Calculations on Ta2NbS6 (C2/m) with r2SCAN+rVV10 yield a nearest neighbours (Ta–S) of 2.39 Å and a nearest neighbours (Nb–S) of 2.49 Å.

With r²SCAN, we obtain for SrRhV2O8 (P-3m1) a nearest neighbours (V–O) of 1.64 Å, a nearest neighbours (Rh–O) of 1.95 Å and a nearest neighbours (Sr–O) of 2.63 Å.

Calculations on MgVPd6 (P4/mmm) with r²SCAN yield a nearest neighbours (Pd–Pd) of 2.71 Å, a nearest neighbours (V–Pd) of 2.71 Å and a nearest neighbours (Mg–Pd) of 2.76 Å.

With r2SCAN+rVV10, we obtain for C9H11Cd2NO13 (P-1) a nearest neighbours (H–O) of 0.98 Å, a nearest neighbours (H–C) of 1.08 Å, a nearest neighbours (C–O) of 1.25 Å, a nearest neighbours (N–C) of 1.33 Å, a nearest neighbours (C–C) of 1.39 Å and a nearest neighbours (Cd–O) of 2.26 Å.

With r2SCAN+rVV10, we obtain for BiC3N3H6S6 (P-1) a nearest neighbours (N–H) of 1.01 Å, a nearest neighbours (C–N) of 1.32 Å, a nearest neighbours (C–S) of 1.70 Å and a nearest neighbours (Bi–S) of 2.69 Å.

With r²SCAN, we obtain for NaH2As3O9 (P-1) a nearest neighbours (H–O) of 0.98 Å, a nearest neighbours (As–O) of 1.62 Å and a nearest neighbours (Na–O) of 2.32 Å.

Calculations on InVSe3 (P2_1/m) with r²SCAN yield a nearest neighbours (V–Se) of 2.39 Å and a nearest neighbours (In–Se) of 2.53 Å.

Calculations on Cs2LiInP2 (Ibam) with r2SCAN+rVV10 yield a nearest neighbours (In–P) of 2.62 Å, a nearest neighbours (Li–P) of 2.74 Å and a nearest neighbours (Cs–P) of 3.53 Å.

Calculations on CsGaSiO4 (P63) with r²SCAN yield a nearest neighbours (Si–O) of 1.62 Å, a nearest neighbours (Ga–O) of 1.82 Å and a nearest neighbours (Cs–O) of 3.15 Å.

With r²SCAN, we obtain for Sc4Ga3Ge (Pmm2) a nearest neighbours (Ga–Ga) of 2.53 Å, a nearest neighbours (Ga–Ge) of 2.55 Å, a nearest neighbours (Sc–Ge) of 2.82 Å and a nearest neighbours (Sc–Ga) of 2.83 Å.

With r²SCAN, we obtain for SrCaAl (Pnma) a nearest neighbours (Ca–Al) of 3.24 Å and a nearest neighbours (Sr–Al) of 3.53 Å.

With r²SCAN, we obtain for TiRh8 (I4/mmm) a nearest neighbours (Rh–Rh) of 2.66 Å and a nearest neighbours (Ti–Rh) of 2.68 Å.